crystal & space group & theory & result \\
\hline
IrNaK2F6 & Fm-3m, #225 & r²SCAN & mean Bader charge (K) 0.91 e; mean Bader charge (Na) 0.90 e; mean Bader charge (Ir) 1.70 e; mean Bader charge (F) -0.74 e \\
Sn3Eu & Pm-3m, #221 & r²SCAN & mean Bader charge (Eu) 1.21 e; mean Bader charge (Sn) -0.40 e \\
KAcSe2O6 & R-3, #148 & r²SCAN & mean Bader charge (K) 0.87 e; mean Bader charge (Ac) 2.44 e; mean Bader charge (Se) 2.01 e; mean Bader charge (O) -1.22 e \\
SrRh4Zn8 & I4/mmm & r²SCAN & mean Bader charge (Sr) 1.35 e; mean Bader charge (Rh) -0.75 e; mean Bader charge (Zn) 0.21 e \\
Ba2IrCu & Amm2 & r²SCAN & mean Bader charge (Ba) 1.09 e; mean Bader charge (Ir) -1.57 e; mean Bader charge (Cu) -0.61 e \\
VCoRhGe & I-4m2 & r²SCAN & mean Bader charge (V) 1.14 e; mean Bader charge (Co) -0.18 e; mean Bader charge (Rh) -0.84 e; mean Bader charge (Ge) -0.12 e \\
Mn3Fe2Ti(PO4)6 & P1 & r²SCAN+U & mean Bader charge (Mn) 2.04 e; mean Bader charge (Fe) 1.58 e; mean Bader charge (Ti) 2.49 e; mean Bader charge (P) 3.90 e; mean Bader charge (O) -1.47 e \\
TiFe5Al4 & P4/mmm & r²SCAN & mean Bader charge (Ti) 1.32 e; mean Bader charge (Fe) -1.50 e; mean Bader charge (Al) 1.54 e \\
C10H18N2S2 & C2/c, #15 & r²SCAN+rVV10 & mean Bader charge (C) 0.18 e; mean Bader charge (H) 0.04 e; mean Bader charge (N) -1.24 e; mean Bader charge (S) 0.02 e \\
C17H13F4NO & P-1, #2 & r²SCAN+rVV10 & mean Bader charge (C) 0.26 e; mean Bader charge (H) 0.07 e; mean Bader charge (O) -1.14 e; mean Bader charge (N) -1.34 e; mean Bader charge (F) -0.68 e \\
InZn4Pt3Sr2 & P-4m2, #115 & r²SCAN & mean Bader charge (Sr) 1.42 e; mean Bader charge (Pt) -1.28 e; mean Bader charge (Zn) 0.20 e; mean Bader charge (In) 0.20 e \\
C5H2S4 & P2_12_12_1, #19 & r²SCAN+rVV10 & mean Bader charge (C) -0.29 e; mean Bader charge (H) 0.13 e; mean Bader charge (S) 0.30 e \\